Calculated properties

B2GP-PLYP-D3(BJ)//ωB97X-D3(BJ) run on gas-phase ion-pair formation e⁻ + Si(OMe)3 → Si(OMe)2⁺ + OCH3⁻ + e⁻ (remark: not checked against measurements) finished: thermodynamic threshold (T = 0 K) = 9.77 eV
LAK on r2SCAN geometries run on amorphous Ga2O3, O atom (bonded to 3 Ga; 3.84 Å from the defect) at an O vacancy (charge 0; the missing O was bonded to 3 Ga; nearest metals Ga at 1.5 Å, Ga at 1.6 Å, Ga at 2.5 Å, Ga at 3.3 Å and Ga at 3.3 Å) (remark: such values missed their lab check; a learned potential made the glass) finished: C_Q (e²qQ/h) of ¹⁷O = 5.72 MHz
LAK on r2SCAN geometries run on non-crystalline In–Ga–Zn oxide with [In]:[Ga]:[Zn] = 3:1:2, In atom (bonded to 4 O; 3.66 Å from the defect) at interstitial H (charge -1; as H on metal; nearest metals Zn at 1.7 Å, Ga at 1.8 Å, In at 2.6 Å, Ga at 3.2 Å and Zn at 3.2 Å) (remark: such values missed their lab check, which had only other elements; a learned potential made the glass; usually not the lowest form at this charge) finished: C_Q(¹¹⁵In) = 115 MHz
PBE0-D3(BJ)/SMD//B3LYP-D4 with 12 explicit outer waters run on formation of [Ni(NH2OH)(H2O)5]²⁺ from [Ni(H2O)6]²⁺ and NH2OH in aqueous solution with release of H2O, ligand, in any protonation state: hydroxylamine (remark: the same calculation in ωB97M-V/SMD missed its lab check; the method's mean absolute error on like measurements is 2.2 log units) finished: binding constant expressed as log10 K at 25 °C = 3.9
r²SCAN run on non-crystalline In–Ga–Zn oxide with [In]:[Ga]:[Zn] = 2:3:1, In atom (with a share of the trapped electrons; neighbours O at 2.13, 2.19, 2.21 and 2.34 Å; nearest metal Ga at 2.72 Å; 2.93 Å from the defect) at interstitial H (charge -1; as a hydroxyl; nearest metals Zn at 2.4 Å, In at 2.5 Å, In at 2.5 Å, In at 2.6 Å and In at 2.9 Å) (remark: such values missed their lab check, which had only other elements; a learned potential made the glass; metals trap two of the electrons, and in HSE06 such forms are almost never as stable as charge +1; includes a lasting rearrangement of the glass) finished: C_Q(¹¹⁵In) = 231 MHz, ηQ = 0.50
r2SCAN-D4//ωB97X-D3(BJ) run on gas-phase dissociative ionization e⁻ + Ta(O)H(OiPr)2 → TaH(OiPr)2⁺ + O + 2 e⁻ (remark: not checked against measurements) finished: thermodynamic threshold (T = 0 K) = 14.37 eV
B3LYP-D4/C-PCM run on third transition state in the aqueous cleavage of the Hf-O bond of Hf(OH)3-OZr(OH)3 (a cluster model of doped or mixed HfO2) by F⁻, 3 further explicit waters, etchant at 1 mol/L, a path on which the metal first binds the new group; at this point: Hf-O breaks finished: length of the Hf–O bond to the leaving group = 3.149 Å, magnitude of the imaginary frequency ν‡ = 102 cm-1
ωB97M-V//ωB97X-D3(BJ) run on the gas-phase dissociative ionization e⁻ + TiCl3(NSi2H6) → TiCl2(NSi2H6) + Cl⁺ + 2 e⁻ (remark: not checked against measurements) finished: thermodynamic threshold (T = 0 K) = 16.86 eV
r2SCAN+rVV10//rev-vdW-DF2 run on an adlayer of SiF on Si-terminated NbSi2(10-12), 1.53 nm² cell (remark: not checked against measurements; the surface itself rearranges) finished: average formation energy ΔE_form per adsorbed species at 5.9 adsorbates/nm², with gaseous HF, SiH4 and H2 as references = -1.73 eV
r²SCAN run on non-crystalline In–Ga–Zn oxide with [In]:[Ga]:[Zn] = 2:2:1, Ga atom (bonded to 5 O; 3.48 Å from the defect) at interstitial H (charge -1; as a hydroxyl; nearest metals Ga at 2.4 Å, Zn at 2.6 Å, Zn at 2.6 Å, In at 2.8 Å and Ga at 2.9 Å) (remark: such values missed their lab check; a learned potential made the glass; it may ionize in a larger cell; metals trap two of the electrons, and in HSE06 such forms are almost never as stable as charge +1) finished: ⁷¹Ga quadrupolar coupling constant C_Q = -25.7 MHz, ηQ = 0.89
LAK on r2SCAN geometries run on non-crystalline In–Ga–Zn oxide with [In]:[Ga]:[Zn] = 2:1:2, O atom (bonded to 2 In and 2 Zn; to 2 In and 1 Zn without the defect; 2.98 Å from the defect) at an O vacancy holding one H (charge -1; as H on metal; the missing O was bonded to 1 In, 1 Ga and 2 Zn; nearest metals Ga at 1.5 Å, In at 1.9 Å, Zn at 2.2 Å, In at 3.0 Å and In at 3.6 Å) (remark: such values missed their lab check; a learned potential made the glass; metals trap two of the electrons, and in HSE06 such forms are almost never as stable as charge +1) finished: C_Q (e²qQ/h) of ¹⁷O = -2.28 MHz
HSE06 on r2SCAN geometries run on amorphous In-Ga-Zn oxide (In:Ga:Zn = 5:1:3), O atom (bonded to 1 Ga and 2 Zn; 2.90 Å from the defect) at an O vacancy (charge 0; the missing O was bonded to 2 In and 2 Zn; nearest metals In at 1.4 Å, Zn at 1.8 Å, Zn at 2.6 Å, In at 2.6 Å and Zn at 3.1 Å) (remark: such values missed their lab check; a learned potential made the glass) finished: C_Q (e²qQ/h) of ¹⁷O = 4.98 MHz
B2GP-PLYP-D3(BJ)//ωB97X-D3(BJ) run on TiHCl + Cl⁻ channel of DEA to gaseous TiHCl2 (remark: not checked against measurements) finished: thermodynamic threshold (T = 0 K) = 1.15 eV
HSE06-D3//r2SCAN+rVV10 run on EtSH adsorbed on Si(100)-(2×1), with one H on each dimer atom, coverage 0.85 per nm², intact (remark: not checked against measurements) finished: electronic adsorption energy ΔE_ads, exothermic negative = -0.38 eV
PBEsol + Boltzmann transport with a constant mean free path run on La3Pt4 (space group No. 148), r2SCAN structure (remark: the same calculation in r2SCAN missed its lab check; the mean Hall coefficient's sign depends on the scattering that is assumed) finished: initial slope dρ_H/dB of the ordinary Hall resistivity for B ∥ a at 295 K (negative if electron-like) = -4.55 ×10⁻¹⁰ m³/C, ordinary weak-field Hall coefficient at 295 K with the field along the c axis (negative for electron-like carriers) = 6.46 ×10⁻¹⁰ m³/C, direction-averaged initial slope dρ_H/dB of the ordinary Hall resistivity at 295 K (negative if electron-like) = -0.877 ×10⁻¹⁰ m³/C
ωB97M-V/C-PCM//B3LYP-D4 run on the aqueous reaction H2O + SiF(OH)2(OSiH3) → SiH3(OH) + SiF(OH)3, undissociated molecules at 1 mol/L in pure water, no explicit solvent (remark: checked against only a few measurements) finished: free-energy change ΔG from reactants to products at 25 °C = 4.3 kJ mol⁻¹
PBE0-D3(BJ) run on gas-phase reaction NbBr5 → NbBr4 + Br finished: Nb-L bond length in the reactant (L = leaving ligand, bound through Br) = 2.469 Å, Wiberg-Mayer bond order to the leaving group (total) = 0.98, relaxed force constant of the breaking bond = 170 N/m, net charge on the dissociating ligand in the undissociated reactant from Bader analysis = -0.46 e, electronic bond dissociation energy without fragment relaxation = 295 kJ mol⁻¹
rev-vdW-DF2//r2SCAN+rVV10 run on β-Si3N4(0001) with 6.0 OH and 6.0 NH per nm², tetrakis(dimethylamido)hafnium adsorbed on a full inhibitor layer of bis(dimethylamino)dimethylsilane (bound by SiMe2(NMe2)2 + H* → SiC4H12N* + C2H7N; 2.0 per nm²), 1.50 nm² cell (remark: not checked against measurements; the slab has a lower form) finished: molecular ΔE_ads (negative for binding) = -0.54 eV
r2SCAN+rVV10//rev-vdW-DF2 run on surface reaction AlH3Br_ads → AlH2Br_ads + H_ads on Al3Sc(111), Al/Sc termination (remark: this method puts whole depositions too far uphill) finished: energy change of the surface reaction, each species adsorbed on its own = -0.57 eV
B2GP-PLYP-D3(BJ)//ωB97X-D3(BJ) run on gas-phase dissociation SnCl4(NHMe2) → SnCl4 + HNMe2 (remark: not checked against measurements) finished: BDE(0 K) = 0.89 eV
GGA-PBEsol run on rutile TiO2 with 2 Al for Ti and 1 O vacancy in 16 formula units, lowest arrangement found, (001) film at +1% biaxial strain, space group Cm, the ideal rutile cell's axes a ≤ b, single domain at 0 K and fixed strain (remark: the same calculation in r2SCAN+rVV10 missed its lab check; the rutile cell can't hold a distortion that may lower it; functionals disagree over twofold along one direction; functionals disagree on whether it's polar; the cell is polar, so this may be a frozen ferroelectric's response; undoped rutile TiO2 comes out much too soft) finished: lowest principal static k-value = 79.3, intermediate principal static dielectric constant = 154, maximum static dielectric eigenvalue ε_max = 238
r²SCAN run on non-crystalline In–Ga–Zn oxide with [In]:[Ga]:[Zn] = 1:2:1, O atom (neighbours Ga at 1.83 Å (which has 4 O), Ga at 1.90 Å (4 O), Zn at 2.08 Å (4 O); 2.48 Å from the defect) at an O vacancy (charge +2; the missing O was bonded to 1 In, 2 Ga and 1 Zn; nearest metals Ga at 2.4 Å, Zn at 2.5 Å, In at 2.5 Å, Ga at 2.8 Å and Ga at 3.6 Å) (remark: not checked against measurements; a learned potential made the glass; without the cell's charged background, about 0.2 eV higher per unit of positive charge; with the core hole its sign may differ) finished: ΔEB(O 1s, initial state) with respect to the pristine-film O average = 0.45 eV, O 1s BE shift (initial state only, same atom, defective minus pristine) = 0.59 eV
PBEsol ΔSCF on r2SCAN+rVV10 geometries run on hydroxylated (001) surface of anatase TiO2 with 4.7 terminal OH groups per nm², surface O atom (bonded to Ti, and to Ti of the adsorbate; level with the adsorbate-free surface's top heavy atom) beside the adsorbed product of the step O-Ti(NMe2)3* + H2O → O-Ti(NMe2)2(OH)* + HNMe2 (earlier: Ti(NMe2)4 binds at O-H and loses NMe2 as HNMe2), coverage 0.78 per nm² (remark: its lab check passed, but had no case like this; the real surface's full reconstruction is left out; the product may have lower forms) finished: oxygen 1s ionisation energy referred to the adsorbate-free surface's vacuum level after calibration against a single measured line = 535.39 eV, ΔBE(O 1s) vs. the substrate peak = -0.29 eV
B2GP-PLYP-D3(BJ)//ωB97X-D3(BJ) run on cleavage of the Co(CO)–NO bond in gas-phase Co(CO)(NO) (remark: not checked against measurements) finished: BDE(0 K) = 1.92 eV